Computed values

| compound | space group | system | method | remark | result | expt. |
|---|---|---|---|---|---|---|
| CH₄ adsorbed on fluorinated anatase TiO₂(101), with 5.2 terminal F and 5.2 bridging F per nm² | - | non-dissociative adsorption, θ = 0.86 nm⁻² | ωB97M-V//r²SCAN+rVV10 | not checked against measurements | electronic adsorption energy ΔE_ads, exothermic negative -0.13 eV | - |
| iodine–thallium neutral-atom pair in isolation | - | ΔE = E_pair − ΣE_atom, lowest electronic state identified | scalar-relativistic PBE0 | not checked against measurements; lacks spin-orbit coupling, which matters here | pair interaction energy at an interatomic distance of 2 Å 3.505 eV; pair interaction energy at an interatomic distance of 2.2 Å -0.588 eV; pair interaction energy at an interatomic distance of 2.4 Å -2.523 eV | - |
| single Cu_Si defect 2.5 Å beneath the Si-terminated t-WSi₂(112) surface | - | - | RPBE on rescaled rev-vdW-DF2 geometries | the same calculation in rev-vdW-DF2 missed its lab check on pure metals | formation energy of substitutional Cu on the Si site (referenced to the elemental solids) 1.24 eV; energy of segregation from the corresponding site 4.4 Å deep to this site (negative if favorable) -0.30 eV | - |
| α-quartz SiO2(10-10) with 7.6 vicinal silanols per nm² | - | band of the Si-O stretch of OH bonded to Si (mixed with the motion of the slab's own bonds; the higher in wavenumber of 2 such; 5 modes per cell), in-plane cell area of 1.3 nm² | r²SCAN+rVV10 | such values missed their lab check in r2SCAN+rVV10 | harmonic wavenumber of the lowest mode in the band 957 cm^-1; position of the band's highest-lying mode in the harmonic approximation 990 cm^-1 | - |
| Cu₂O(100) with 5.6 bridging OH/nm² (model of native copper oxide) | - | bis(ethylcyclopentadienyl)ruthenium adsorbed on a full inhibitor layer of acetic acid (bound by AcOH + OH* → C2H3O2* + H2O; 5.6 per nm²), A = 1.43 nm² per cell | r²SCAN+rVV10 | - | closest H···O contact, H of the molecule to O of an inhibitor 2.40 angstrom; precursor Ru height above the top non-hydrogen atom of the undisturbed layer 3.0 angstrom; Bader net charge of the adsorbate 0.01 e | - |
| the gas-phase dissociation TiH → Ti + H | - | - | PBE0-D3(BJ)//ωB97X-D3(BJ) | not checked against measurements; a ground state's spin is unsure | bond dissociation energy at 0 K 2.56 eV | - |
| otherwise H-covered GaN(0001) | - | reaction C2H5* → H* + C2H4(g) (β-hydride elimination; the group's β H atom goes to a surface Ga atom that is two bonds from its site) at two neighbouring top atoms (Ga-C2H5 and Ga-H), H on three top atoms in four, 1.05 nm² cell | transition-state theory on HSE06-D3(BJ)//r²SCAN+rVV10 | not checked against measurements; the products lie above the transition state | lg(k/s⁻¹) at 700 °C 7.5; lg(k/s⁻¹) at 900 °C 8.4; lg(k/s⁻¹) at 1100 °C 9.1 | - |
| amorphous phase of In-Ga-Zn-O with 1:4:1 cation stoichiometry | - | hydroxyl's O at interstitial H (charge +1) | LAK ΔSCF on r²SCAN geometries | a learned potential made the glass; without the cell's charged background, about 0.2 eV higher per unit of positive charge; some sites include a lasting rearrangement of the glass | site-averaged O 1s CLS (8 sites, site BE minus mean O BE in the defect-free film) 1.43 eV; lowest O 1s core-level shift among 8 sites, relative to the mean O 1s binding energy of the defect-free film 0.73 eV; ΔBE(O 1s) relative to the O mean in the defect-free film (max of 8 sites) 1.93 eV | - |
| solid Rh(C8H12)(C9H7) (C8H12 has SMILES CC1=C(C)C(C)=C1C, C9H7 has SMILES c1cc[c-]2cccc2c1) | - | molecular crystal, space group P21, 2 formula units per primitive cell, hypothetical packing copied from the Co analogue | rev-vdW-DF2 | this method missed its lab check on differences between like compounds; probably too high, as the crystal has no thermal expansion or disorder | Δ_subS at 298 K and 1 bar 220 J/(mol K) | - |
| an adlayer of atomic Cl on Si-terminated NiSi2(111) | - | 1.15 nm² cell | RPBE//rev-vdW-DF2 | not checked against measurements; the surface itself rearranges | mean formation energy per adsorbate at 8.7 per nm², against Cl₂(g) -1.51 eV; mean formation energy per adsorbate at 9.5 per nm², against Cl₂(g) -1.38 eV; mean formation energy per adsorbate at 11.3 per nm², against Cl₂(g) -1.18 eV | - |
| Mo(110) (clean surface) | - | H2 adsorbed on a full inhibitor layer of methanethiol (bound by MeSH → CH3S* + ½ H2; 7.8 per nm²), A = 1.54 nm² per cell | r²SCAN+rVV10 | - | d_min(H_mol–H_surf) 2.61 angstrom; Bader net charge of the adsorbate 0.00 e | - |
| Ru substituting for one Si atom at a depth of 2.5 Å in Ni/Si-terminated NiSi(111) | - | indexed with b < a < c, Ru off-site after relaxation | r²SCAN+rVV10 on rescaled rev-vdW-DF2 geometries | the same calculation in rev-vdW-DF2 missed its lab check on pure metals; a whole plane shifted sideways, so it may depend on the slab's size | formation energy of substitutional Ru on the Si site (referenced to the elemental solids) 1.85 eV; energy of segregation from the corresponding site 4.9 Å deep to this site (negative if favorable) -0.70 eV | - |
| CCHC adsorbed on Ru(10-15) | - | - | rev-vdW-DF2 | this method missed its lab check | E_form using CH₄ gas and H₂ gas as references 3.07 eV | - |
| Br atom transfer from adsorbed Al(CH₃)₂BrCl to the Al-terminated Al₃Ti(110) surface, leaving Al(CH₃)₂Cl* | - | - | harmonic transition-state theory on rev-vdW-DF2 | this method missed its lab check on barriers; an adsorbate has partly split | log10(k_rev/s⁻¹) at 300 °C, per site at unit coverages 8.5 | - |
| tetragonal P42/nmc ZrO₂ (100) film sandwiched between Mo(110) electrodes under short-circuit conditions | - | 8 cation planes thick, clamped to the polar phase's lattice, pseudocubic indices, fourfold axis in the plane along the polar phase's long axis, bcc Mo strained to fit the film, abrupt single-domain model | LDA on r²SCAN+rVV10 geometries | the same calculation in HSE06 missed its lab check | Schottky barrier for electrons, averaged over the two electrodes 0.64 eV; hole Schottky barrier φp (top and bottom interface average) 3.37 eV | - |
| Cu | Fm3̄m | relaxed [100] tensile loading at a fixed hydrostatic pressure of −2 GPa, stress and strain measured from equilibrium at that pressure | r2SCAN | past the first instability in r2SCAN | transverse strain along [010] at 37.5% tensile strain -6.2 %; transverse strain along [010] at 40% tensile strain -6.4 %; transverse strain along [010] at 42.5% tensile strain -6.5 % | - |
| amorphous phase of In-Ga-Zn-O with 2:2:1 cation stoichiometry | - | O atom (bonded to 2 In, 1 Ga and 1 Zn; 3.15 Å from the defect) at interstitial H (charge -1; as a hydroxyl; nearest metals Zn at 2.5 Å, In at 2.7 Å, In at 2.8 Å, Ga at 2.9 Å and Zn at 2.9 Å) | r2SCAN | not checked against measurements; a learned potential made the glass; it may ionize in a larger cell; metals trap two of the electrons, and in HSE06 such forms are almost never as stable as charge +1; includes a lasting rearrangement of the glass; without the cell's charged background, about 0.2 eV higher per unit of positive charge; with the core hole its sign may differ | initial-state contribution to the O 1s binding energy shift from the average over O atoms in the defect-free film 0.14 eV; O 1s binding energy shift without final-state effects, relative to the same atom in the absence of the defect -0.40 eV | - |
| ZnO in the layered hexagonal phase, with the layers constrained to be flat | - | under no external stress | r²SCAN+rVV10 | - | effective coordination number of Zn 4.4; average bond length of Zn 2.024 angstrom; effective coordination number of O 4.4; average bond length of O 2.024 angstrom | - |
| zinc-blende GaAs | - | boron at the gallium position, neutral defects, 1 × 10²⁰ cm⁻³, 300 K, RTA | HSE06 (partly with r²SCAN force constants) + T-matrix and Boltzmann transport | the same calculation in r2SCAN missed its lab check | frequency up to which the spectral thermal conductivity integrates to 50% of κ_lat 1.5 THz; MFP at the 50% point of the phonon thermal conductivity accumulation function 290 nm | - |
| monoclinic HfO₂ | P2₁/c | complex of fluorine at the oxygen position and the fluorine interstitial, minimum-energy configuration at every charge state | DD-r²SCAN | not checked against measurements | lowest principal value of the force dipole tensor at defect charge q = 0 (positive when it dilates the crystal) -2.8 eV; second-largest principal component of the elastic dipole tensor for charge state 0 (positive if the defect expands the lattice) 2.0 eV; P1 in the 0 charge state (elastic dipole principal values ordered P1 ≥ P2 ≥ P3, positive for dilatation of the crystal) 5.5 eV | - |
| amorphous InGaZnO4 of low density (5.24 g/cm³) | - | O atom (bonded to 2 Ga and 1 Zn; 2.88 Å from the defect) at an O vacancy (charge 0; the missing O was bonded to 1 Ga and 2 Zn; nearest metals Ga at 1.4 Å, Zn at 1.6 Å, Zn at 2.4 Å, Zn at 3.2 Å and In at 3.5 Å) | r2SCAN | not checked against measurements; a learned potential made the glass; with the core hole its sign may differ | initial-state contribution to the O 1s binding energy shift from the average over O atoms in the defect-free film -0.05 eV; O 1s binding energy shift without final-state effects, relative to the same atom in the absence of the defect -0.11 eV | - |
| W(110) (clean surface) | - | reaction Hf(MeCp)2Me(OMe) → Hf(MeCp)2(OMe)* + Me* (Hf(MeCp)2Me(OMe) = methoxo(methyl)bis(methylcyclopentadienyl)hafnium) at a full inhibitor layer of (dimethylamino)trimethylsilane (bound by SiMe3(NMe2) → SiC5H14N* + ½ H2; 2.0 per nm²), A = 1.48 nm² per cell | optB88-vdW//r²SCAN+rVV10 | not checked against measurements; an unconfirmed saddle; the inhibitors move aside, over an unknown barrier | ETS relative to the separated reactants 1.07 eV; reaction barrier from the adsorbed state 1.85 eV; inhibitor-induced shift in transition-state energy (inhibited minus uninhibited surface, each at its best site) 3.48 eV | - |
| breaking of the Si-O bond in a cluster model of SiO₂, Si(OSiH₃)F₂-OSiH₃, by aqueous H₂O₂ along a pathway that preserves the latter's O-O bond | - | 3 additional explicit water molecules, 1 M etchant, associative pathway, not the lowest path found | LC-ωPBE-D3(BJ)/SMD//B3LYP-D4 | this method missed its lab check | ΔG‡(25 °C, largest rise from reactants or any earlier minimum) 84.4 kJ/mol | - |
| c-Si | - | tantalum substitutional, spin-polarized, total moment 1 μB at charge state 0 and 2 μB at charge state -1 | HISS | this method missed its lab check | acceptor ionization energy (0/1−) 1.02 eV; trap depth Ec − Et (0/1−) 0.39 eV | Si (Fd-3m): defect level below the conduction band = 0.22 eV (for Ta, acceptor) |
| copper–selenium neutral-atom pair in isolation | - | ΔE = E_pair − ΣE_atom, lowest electronic state identified | scalar-relativistic Hartree-Fock | not checked against measurements | pair interaction energy at an interatomic distance of 1.2 Å 38.40 eV; pair interaction energy at an interatomic distance of 1.3 Å 24.45 eV; pair interaction energy at an interatomic distance of 1.4 Å 15.32 eV; pair interaction energy at an interatomic distance of 1.5 Å 9.370 eV; pair interaction energy at an interatomic distance of 1.6 Å 5.476 eV; pair interaction energy at an interatomic distance of 1.8 Å 1.269 eV | - |
| Pca2₁ ZrO₂ with 6.25% Ce on the cation sites | - | in-plane lattice fixed to the polar phase's (111) plane at +2% biaxial strain, most stable orientation of this phase, one Zr₃₀Ce₂O₆₄ special quasirandom structure | r2SCAN | not checked against measurements | energy above the polar Pca2_1 film 0.0 meV per formula unit | - |
| electron-induced loss of a singly charged chlorine cation from gas-phase SeCl(NH₂) leaving neutral Se(NH₂) and 2 free electrons | - | - | r²SCAN-D4//ωB97X-D3(BJ) | not checked against measurements | minimum energy thermochemically required for the reaction at 0 K 15.63 eV | - |
| gas-phase reaction Ru(PF3)3 → Ru(PF3)2 + PF3 | - | - | a collision-limit estimate on r²SCAN-D4//PBE0-D3(BJ) | not checked against measurements; a ground state's spin is unsure | log10 of an upper bound on the high-pressure rate constant in s⁻¹ at 200 °C -0.8; log10 of an upper bound on the high-pressure rate constant in s⁻¹ at 300 °C 2.6; log10 of an upper bound on the high-pressure rate constant in s⁻¹ at 400 °C 5.0 | - |
| silicon vacancy on the (001)-oriented surface of C49-structured HfSi₂ terminated by both Hf and Si atoms | - | ideal bulk termination | RPBE + transition-state theory with r²SCAN vibrations | the same calculation in r2SCAN missed its lab check on pure metals' adatoms; this ideal face wouldn't be stable in equilibrium | base-10 logarithm of the defect diffusion coefficient (cm²/s) parallel to [100] at 300 °C -10.1; log10 of the surface diffusion coefficient for mass transport times layer thickness, δD_s in cm³/s, at 100 °C along [100] for the stoichiometric crystal -34.8; log10 of the surface diffusion coefficient for mass transport times layer thickness, δD_s in cm³/s, at 300 °C along [100] for the stoichiometric crystal -26.1; log10 of the surface diffusion coefficient for mass transport times layer thickness, δD_s in cm³/s, at 400 °C along [100] for the stoichiometric crystal -23.7 | - |
| gaseous SnCl2(OMe2)⁺ | - | doublet, cation of: dichloro(dimethyl ether)tin | ωB97X-D3(BJ) | - | zero-point energy correction 2.309 eV | - |
| gas-phase reaction SiH2(NEt2)2 + HF → SiHF(NEt2)2 + H2 | - | - | ωB97M(2)//PBE0-D3(BJ) | not checked against measurements; the barrier from the reactants' complex may be much higher | single-step enthalpy barrier at 298 K from separated reactants 100.6 kJ/mol | - |
| β-ZrF₄(1̄11) surface | - | reaction Zr* + 4 F* + PMe3(g) → Zr vacancy + ZrF4(PMe3)(g) at a top Zr atom (originally bonded to 6 F), surface area of 1.80 nm² per cell | HSE06-D3(BJ)//r²SCAN+rVV10 | not checked against measurements | overall reaction energy, normalized per atom removed 1.51 eV | - |